Simulation summary

Formula & System & Theory & Remark & Result \\
\hline
gaseous MnO2Cl⁺ & cation of: chlorodioxomanganese & ωB97M-V//ωB97X-D3(BJ) & spin-contaminated & multiplicity of the electronic ground state 2 \\
gaseous V(vinyl)Cl3 & - & ωB97M-V//PBE0-D3(BJ) & - & ground-state spin multiplicity (2S+1) 2 \\
gaseous ZrEtCl2⁺ & cation of: dichloro(ethyl)zirconium & ωB97M-V//ωB97X-D3(BJ) & - & multiplicity of the electronic ground state 1 \\
gaseous AsOI2⁺ & rearranged, cation of: diiodooxoarsenic & ωB97M-V//ωB97X-D3(BJ) & - & multiplicity of the electronic ground state 1 \\
gaseous InMe2⁻ & anion of: dimethylindium & ωB97M-V//ωB97X-D3(BJ) & - & multiplicity of the electronic ground state 1 \\
gaseous Sn(iPr-fmd)2 & iPr-fmd: N,N'-diisopropylformamidinato & ωB97M-V//PBE0-D3(BJ) & - & ground-state spin multiplicity (2S+1) 1 \\
gaseous Ir(MeCp)(CO)⁺ & cation of: carbonyl(methylcyclopentadienyl)iridium & ωB97M-V//ωB97X-D3(BJ) & - & multiplicity of the electronic ground state 2 \\
gaseous Si(OCH2)(OCH3)3 & - & ωB97M-V//ωB97X-D3(BJ) & - & ground-state spin multiplicity (2S+1) 2 \\
gaseous CoCl2(NH2)⁺ & cation of: amidodichlorocobalt & ωB97M-V//ωB97X-D3(BJ) & - & multiplicity of the electronic ground state 6 \\
gaseous OAc⁺ & rearranged, cation of: the neutral radical of the acetato ligand & ωB97M-V//ωB97X-D3(BJ) & - & multiplicity of the electronic ground state 1 \\
gaseous VO(OMe)2⁻ & anion of: dimethoxooxovanadium & ωB97M-V//ωB97X-D3(BJ) & - & multiplicity of the electronic ground state 3 \\
gaseous Co(dmap)3 & dmap: 1-dimethylamino-2-propoxo & ωB97M-V//PBE0-D3(BJ) & a ground state's spin is unsure & ground-state spin multiplicity (2S+1) 3 \\
gaseous TaEt⁺ & rearranged, cation of: ethyltantalum & ωB97M-V//ωB97X-D3(BJ) & - & multiplicity of the electronic ground state 4 \\
gaseous CoS & name: cobalt monosulfide & ωB97M-V//ωB97X-D3(BJ) & - & multiplicity of the electronic ground state 4 \\
gaseous InMe2(OH2)⁻ & in loosely held pieces, anion of: aquadimethylindium & ωB97M-V//ωB97X-D3(BJ) & - & multiplicity of the electronic ground state 1 \\
gaseous CuCl(NH2)⁻ & anion of: amidochlorocopper & ωB97M-V//ωB97X-D3(BJ) & - & multiplicity of the electronic ground state 1 \\
gaseous CFI & name: fluoroiodomethylene & ωB97M-V//ωB97X-D3(BJ) & - & multiplicity of the electronic ground state 1 \\
gaseous Co(tmeda)⁻ & in loosely held pieces, anion of: (tetramethylethylenediamine)cobalt & ωB97M-V//ωB97X-D3(BJ) & - & multiplicity of the electronic ground state 3 \\
gaseous NiCl2(py)⁺ & cation of: dichloro(pyridine)nickel & ωB97M-V//ωB97X-D3(BJ) & a ground state's spin is unsure; spin-contaminated & multiplicity of the electronic ground state 2 \\
gaseous MoCl5(py) & py: pyridine & ωB97M-V//PBE0-D3(BJ) & - & ground-state spin multiplicity (2S+1) 2 \\
gaseous RuOF3 & name: trifluorooxoruthenium & ωB97M-V//ωB97X-D3(BJ) & - & multiplicity of the electronic ground state 2 \\
gaseous FeCpH⁻ & anion of: (cyclopentadienyl)hydridoiron & ωB97M-V//ωB97X-D3(BJ) & - & multiplicity of the electronic ground state 4 \\
gaseous Fe(CO)3(NMe3) & name: tricarbonyl(trimethylamine)iron & ωB97M-V//ωB97X-D3(BJ) & - & multiplicity of the electronic ground state 3 \\
gaseous Ir(NMe2)3 & name: tris(dimethylamido)iridium & ωB97M-V//ωB97X-D3(BJ) & - & multiplicity of the electronic ground state 1 \\